Simulation summary

## Na<sub>3</sub>Ag<sub>3</sub>HgF<sub>8</sub> (space group R-3m, #166)
r2SCAN results
mean Bader basin volume (Na): 7.9 Å³
mean Bader basin volume (Ag): 19.1 Å³
mean Bader basin volume (Hg): 17.0 Å³
mean Bader basin volume (F): 14.9 Å³

## K<sub>2</sub>Mg<sub>2</sub>SbP (space group P4mm, #99)
r²SCAN+rVV10 results
distance to the next valence band: 0.00 eV